formula  case  functional  remark  vacuum work function [eV]
HfTaSe4  sheet, +3% biaxial strain in its plane  r2SCAN meta-GGA  -  4.9
GeBi$_{2}$Te$_{4}$  atomically thin sheet, biaxial in-plane strain ε = +6%  r2SCAN meta-GGA  doubtful  5.8
IrMoSe$_{4}$  atomically thin sheet  DFT-LDA  -  4.6
GeSb2S4  sheet, on the lattice of GeSb2Se4  revPBE  doubtful  6.3
WMoS4  sheet  r2SCAN meta-GGA  -  5.9
TaWS$_{4}$  atomically thin sheet, in-plane uniaxial ε = +0.75%, ⊥ shortest lattice translation  GGA-PBE  -  5.8
WReO6  sheet, on the lattice of WMoO6  GGA-PBEsol  doubtful  6.9
VNbS$_{4}$  atomically thin sheet  DFT-LDA  -  6.2
Fe2SSe  sheet, +3% uniaxial strain along a shortest lattice vector, other dimensions held  GGA-PBE  doubtful: the k-mesh, or the interpolation on it, may be too coarse  4.6
Si  atomically thin sheet  HSE06 hybrid DFT  doubtful  4.7
AgGaSSe  atomically thin sheet  HSE06 hybrid DFT  doubtful: this k-mesh is coarse for a metal  5.6
ordered Sn$_{0.5}$Ge$_{0.5}$Bi$_{2}$Se$_{4}$  atomically thin sheet, biaxial in-plane strain ε = +2%  vdW-DF-cx  doubtful  5.8